Simulation summary

| Crystal | Symmetry | Method | E_f [eV per atom] |
|---|---|---|---|
| LuCu3Se3 | R-3 | DFT-r2SCAN | -0.82 |
| AgTe3 | Im-3m | HSEsol | -0.04 |
| GdThGe4 | No. 191 | DFT-r2SCAN | -0.53 |
| Zr2TiSi6 | No. 63 | DFT-PBE | -0.62 |
| CsCuBrCl2 | No. 140 | r²SCAN+rVV10 | -1.36 |
| Na2Zn2AsP | No. 99 | r²SCANh | -0.55 |
| Cs2Nb3O5F7 | C2/c | r²SCAN+rVV10 | -3.23 |
| Mg4P2Te | No. 166 | DFT-HSE06 | -0.81 |